We ran MACE-MPA-0 (machine-learned potential) on MgHfPd2 (space group Cmmm) and found that its elastic modulus C44 is 44.66 GPa, its VRH Poisson's ratio is 0.319, its longitudinal sound speed in the polycrystalline material is 3.496 km s⁻¹, its transverse elastic wave velocity in the polycrystal is 1.802 km s⁻¹ and its Debye temperature from elastic constants is 231.2 K. We ran PET-OMat-S (machine-learned potential) on CaZn2Al2 (space group #129) and found that its elastic modulus C44 is 30.38 GPa, its VRH Poisson's ratio is 0.312, its longitudinal sound speed in the polycrystalline material is 4.871 km s⁻¹, its transverse elastic wave velocity in the polycrystal is 2.544 km s⁻¹ and its Debye temperature from elastic constants is 313.7 K. We ran PET-OMAD-S (machine-learned potential) on YScIn2N4 (space group #119) and found that its elastic modulus C44 is 104.4 GPa, its VRH Poisson's ratio is 0.264, its longitudinal sound speed in the polycrystalline material is 6.525 km s⁻¹, its transverse elastic wave velocity in the polycrystal is 3.696 km s⁻¹ and its Debye temperature from elastic constants is 524.1 K. We ran PET-OMat-S (machine-learned potential) on Mg2Pd3Zn (space group P4/mmm) and found that its elastic modulus C44 is 65.50 GPa, its VRH Poisson's ratio is 0.328, its longitudinal sound speed in the polycrystalline material is 4.570 km s⁻¹, its transverse elastic wave velocity in the polycrystal is 2.311 km s⁻¹ and its Debye temperature from elastic constants is 308.7 K.